Simulation summary

Calculations on cubic Ca₂TiBiO₆ in Fm-3m (using the Sr₂TiBiO₆ cell parameters) with DFT-PBEsol yield a mean distance to the nearest neighbour of 2.158 Å and a mean distance from the Ca site to its 12 nearest neighbours of 2.905 Å.